DFT results

- InBN2 (space group I-42d, no. 122): LAK average electron effective mass 0.33 m₀
- FrKAg2Te2 (space group P-3m1), Bi substituting for Te, 1 in 8: BEEF-vdW (remark: doubtful: the moment doesn't fit the electron count, so bands are partly filled on this k-mesh) calculated E_gap (HOMO-LUMO) 0.000 eV